{"compound": "MoHfC2", "space_group": "P-3m1", "method": "PBE", "mean atomic volume [Å³ per atom]": 11.9}